First-principles data

Q: What does HSE06 give for a Si atom (bonded to 1 H at 1.50 Å, 1 O at 1.64 Å and 2 Si at 2.36 to 2.39 Å; 3.1 Å from the defect's centre; 1.0 Å into the Si from the interface) at a regular Si-Si bond with added 2 H (charge 0; 1.0 Å into the Si from the interface) in a stack of Si4O5N2-covered Si(001) (remark: one small model of the interface; a bond of the stack has broken)?
A: The q_Si (IAO, ground state) is 0.68 e.

Task: estimate the HSE06 result for a Si atom (bonded to 3 N at 1.76 to 1.78 Å; 1.8 Å from the defect's centre; 6.5 Å into the amorphous Si3N4 from the interface) at an N vacancy (charge -3; 6.2 Å into the amorphous Si3N4 from the interface) in a stack of SiO2 film on Si3N4 (remark: one small model of the interface; not converged with the cell's size).
Answer: q_Si (IAO, ground state) 0.86 e

Q: What does HSE06 give for a Si atom (bonded to 2 O at 1.66 to 1.73 Å and 1 C at 1.99 Å; 2.7 Å from the defect's centre; 1.4 Å into the amorphous SiO2 from the interface) at interstitial C (charge -1; spin moment 1 μB; 0.9 Å into the 4H-SiC from the interface) in a stack of SiO2 on 4H-SiC(1-100) (remark: one small model of the interface; includes a wider rearrangement of the stack; atoms move off their sites)?
A: The q_Si (IAO, ground state) is 0.72 e.

Task: estimate the HSE06 result for a Si atom (bonded to 3 O at 1.58 to 1.79 Å and 1 N at 1.74 Å; 1.9 Å from the defect's centre; 1.0 Å into the amorphous SiO2 from the interface at the N face (000-1) of GaN) at an O vacancy (charge +2; 2.7 Å into the amorphous SiO2 from the interface at the N face (000-1) of GaN) in a stack of slab of GaN with SiO2-covered polar faces (remark: one small model of the interface).
Answer: q_Si (IAO, ground state) 1.73 e

Task: estimate the HSE06 result for a Si atom (bonded to 1 H at 1.48 Å, 2 N at 1.64 to 1.71 Å and 1 O at 1.77 Å; 2.3 Å from the defect's centre; 3.7 Å into the amorphous Si2N2O from the interface) at an N vacancy (charge +1; 2.7 Å into the amorphous Si2N2O from the interface) in a stack of Si2N2O-covered Si(001) (remark: one small model of the interface; atoms move off their sites).
Answer: q_Si (IAO, ground state) 1.37 e

Task: estimate the HSE06 result for a Si atom (bonded to 3 O at 1.63 to 1.73 Å; 1.4 Å from the defect's centre; 0.9 Å into the amorphous SiO2 from the SiO2/HfO2 interface nearest the channel's upper face) at an O vacancy (charge 0; 1.0 Å into the amorphous SiO2 from the SiO2/HfO2 interface nearest the channel's upper face) in a stack of (110) silicon with HfO2 over an interlayer of SiO2 (remark: one small model of the interface).
Answer: q_Si (IAO, ground state) 1.08 e

Q: What does HSE06 give for a Si atom (bonded to 4 N at 1.68 to 1.88 Å; 2.4 Å from the defect's centre; 4.4 Å into the amorphous Si3N4 from the interface at the N face (000-1) of Al0.25Ga0.75N) at an N vacancy (charge +3; 5.3 Å into the amorphous Si3N4 from the interface at the N face (000-1) of Al0.25Ga0.75N) in a stack of slab of Al0.25Ga0.75N with Si3N4-covered polar faces (remark: one small model of the interface; includes a wider rearrangement of the stack; atoms move off their sites)?
A: The q_Si (IAO, ground state) is 1.45 e.